hydroxylated monoclinic HfO2(-111), with 2.3 terminal OH and 2.3 bridging OH per nm², reaction O-H* + Ni(iPr-amd)2 → O-Ni(iPr-amd)* + HiPr-amd (first ligand exchange; iPr-amd = N,N'-diisopropylacetamidinato), 1.31 nm² cell | r²SCAN+rVV10 | length of the new Ni-O bond in the product: 1.93 Å